Compound; Space group; Method; Result
Rb3AsSe4; Pnma; r²SCAN; net spin moment 0.0 Bohr magnetons per atom
LuZn₈Co₁₅S₃₂; R3m; r²SCAN; cell volume per atom 16 A^3/atom